Computed values

When cubic KLuMg6S8 (Fm-3m, No. 225) is calculated with Boltzmann equation in r²SCAN, the κL,max/κL,min (r2SCAN, 300 K) is 1, the minimum over directions of the r2SCAN lattice thermal conductivity (LTC) at room temperature is 2.01 W/m-K, the mean relative phonon linewidth at room temperature (r2SCAN) is 6.1 % and the average κL at room temperature (BTE, r2SCAN) is 2.01 W/m-K.